Computed values

Formula, Case, Functional, Remark, Result
gaseous Zr(MeCp), name: (methylcyclopentadienyl)zirconium, ωB97M-V//ωB97X-D3(BJ), not checked against measurements; a ground state's spin is unsure; spin-contaminated, vertical EA 0.60 eV; adiabatic electron affinity 0.65 eV
gaseous SiOClBr, name: bromochlorooxosilicon, B2GP-PLYP-D3(BJ)//ωB97X-D3(BJ), not checked against measurements, vertical EA 0.46 eV; adiabatic electron affinity 1.88 eV; vertical detachment energy (VDE) of the anion 3.08 eV
gaseous MoCp(CO)(NO), name: carbonyl(cyclopentadienyl)(nitrosyl)molybdenum, PBE0-D3(BJ)//ωB97X-D3(BJ), not checked against measurements, vertical EA 1.19 eV; adiabatic electron affinity 1.56 eV; vertical detachment energy (VDE) of the anion 2.00 eV
gaseous MnCp(OH), name: (cyclopentadienyl)(hydroxo)manganese, B2GP-PLYP-D3(BJ)//ωB97X-D3(BJ), not checked against measurements; spin-contaminated; an electronic state is unsure, vertical EA -0.07 eV
gaseous FeF2(CO)2, name: dicarbonyldifluoroiron, ωB97M-V//ωB97X-D3(BJ), not checked against measurements; spin-contaminated, vertical EA 0.58 eV
gaseous Mn(EtCp), name: (ethylcyclopentadienyl)manganese, B2GP-PLYP-D3(BJ)//ωB97X-D3(BJ), not checked against measurements, vertical EA 0.43 eV; adiabatic electron affinity 0.79 eV; vertical detachment energy (VDE) of the anion 1.24 eV
gaseous InFI2, name: fluorodiiodoindium, B2GP-PLYP-D3(BJ)//ωB97X-D3(BJ), "not checked against measurements; probably a little low, as the bonds to iodine come out too short", vertical EA 1.22 eV; vertical detachment energy (VDE) of the anion 3.15 eV
gaseous GaCl2I, name: dichloroiodogallium, CCSD(T)//ωB97X-D3(BJ), "not checked against measurements; probably a little low, as the bonds to iodine come out too short", vertical EA 0.60 eV; vertical detachment energy (VDE) of the anion 3.09 eV
gaseous WOI2, name: diiodooxotungsten, r2SCAN-D4//ωB97X-D3(BJ), "not checked against measurements; probably a little low, as the bonds to iodine come out too short", vertical EA 1.83 eV; vertical detachment energy (VDE) of the anion 1.93 eV
gaseous CrCp, name: (cyclopentadienyl)chromium, CCSD(T)//ωB97X-D3(BJ), not checked against measurements, vertical EA 0.94 eV; adiabatic electron affinity 0.97 eV; vertical detachment energy (VDE) of the anion 1.12 eV
gaseous MoCp(NO), name: (cyclopentadienyl)(nitrosyl)molybdenum, B2GP-PLYP-D3(BJ)//ωB97X-D3(BJ), not checked against measurements; a ground state's spin is unsure; spin-contaminated, vertical EA 1.12 eV; adiabatic electron affinity 1.45 eV
gaseous MoCp(CO)2(NO), name: dicarbonyl(cyclopentadienyl)(nitrosyl)molybdenum, r2SCAN-D4//ωB97X-D3(BJ), not checked against measurements, vertical EA 0.30 eV; adiabatic electron affinity 0.97 eV; vertical detachment energy (VDE) of the anion 1.56 eV
gaseous SiBrI, name: bromoiodosilylene, CCSD(T)//ωB97X-D3(BJ), not checked against measurements, vertical EA 1.34 eV; adiabatic electron affinity 1.63 eV; vertical detachment energy (VDE) of the anion 1.75 eV
gaseous NiS, name: nickel monosulfide, B2GP-PLYP-D3(BJ)//ωB97X-D3(BJ), "not checked against measurements; the double hybrid and the other functionals disagree; spin-contaminated; an electronic state is unsure; not a one-electron transition, so may not be a spectrum's first strong band", vertical EA 0.99 eV
gaseous SiFClI2, name: chlorofluorodiiodosilane, B2GP-PLYP-D3(BJ)//ωB97X-D3(BJ), not checked against measurements, vertical EA 0.05 eV; adiabatic electron affinity 1.39 eV; vertical detachment energy (VDE) of the anion 2.66 eV
gaseous OsI, name: osmium monoiodide, B2GP-PLYP-D3(BJ)//ωB97X-D3(BJ), "not checked against measurements; includes a large, rough spin-orbit shift; not a one-electron transition, so may not be a spectrum's first strong band; probably a little low, as the bonds to iodine come out too short", vertical EA 1.71 eV; vertical detachment energy (VDE) of the anion 2.04 eV
gaseous CuF2, name: copper difluoride, B2GP-PLYP-D3(BJ)//ωB97X-D3(BJ), not checked against measurements, vertical EA 3.83 eV; adiabatic electron affinity 3.90 eV; vertical detachment energy (VDE) of the anion 4.11 eV
gaseous TiMeCl, name: chloro(methyl)titanium, CCSD(T)//ωB97X-D3(BJ), not checked against measurements; spin-contaminated, vertical EA 0.91 eV
gaseous LaI2, name: lanthanum diiodide, PBE0-D3(BJ)//ωB97X-D3(BJ), "not checked against measurements; probably a little low, as the bonds to iodine come out too short", vertical EA 1.25 eV; vertical detachment energy (VDE) of the anion 1.55 eV
gaseous HfCl3I, name: trichloroiodohafnium, ωB97M-V//ωB97X-D3(BJ), "not checked against measurements; probably a little low, as the bonds to iodine come out too short", vertical EA 0.89 eV; vertical detachment energy (VDE) of the anion 2.27 eV
gaseous SnOI, name: iodooxotin, B2GP-PLYP-D3(BJ)//ωB97X-D3(BJ), "not checked against measurements; probably a little low, as the bonds to iodine come out too short", vertical EA 3.06 eV; vertical detachment energy (VDE) of the anion 3.81 eV
gaseous [AlBr3]2, name: aluminium tribromide dimer, CCSD(T)//ωB97X-D3(BJ), not checked against measurements, vertical EA 0.20 eV; adiabatic EA (anion rearranges during geometry optimization) 1.90 eV; VDE (rearranged anion) 4.76 eV
gaseous SnClI3, name: chlorotriiodotin, r2SCAN-D4//ωB97X-D3(BJ), "not checked against measurements; probably a little low, as the bonds to iodine come out too short", vertical EA 1.81 eV; vertical detachment energy (VDE) of the anion 3.18 eV
gaseous RuI(CO)3, name: tricarbonyliodoruthenium, r2SCAN-D4//ωB97X-D3(BJ), "not checked against measurements; probably a little low, as the bonds to iodine come out too short", vertical EA 2.62 eV; vertical detachment energy (VDE) of the anion 3.62 eV